DFT results

r2SCAN+rVV10 with HSE06 band edges gives CsCl-type ThTe (110) on a tetragonal Ga₂AsP (100) [zincblende (110)] substrate (remark: this method failed a lab check: a barrier's change between two metals on one substrate) an Ec − EF at the interface of 0.95 eV and an EF − Ev at the interface of 0.81 eV. r2SCAN+rVV10 predicts that the Al (111)/LiF (001) interface (remark: this method failed a lab check: a work of adhesion's change between two substrates) has an interfacial work of separation of 0.22 J m-2, a W_adh (upper limit 2 × metal surface energy) of 0.22 J m-2 and a θc of 142 deg.